Formula & Functional & Remark & Shortest distance to an Al atom at the transition state of the lowest-barrier hop [Å] & Elevation above the unadsorbed surface's outermost atom at the activated state of the easiest hop [Å] & Adatom spin moment magnitude (Hirshfeld) at the lowest-barrier hopping saddle point [μB] \\
\hline
single Co adatom on Ag-substituted Al(111) (Ag in 1/4 of the top layer) & r2SCAN+rVV10 & a lower site may have been missed; functionals disagree on its spin; the added element's arrangement is assumed & 2.36 & 1.64 & 2.03 \\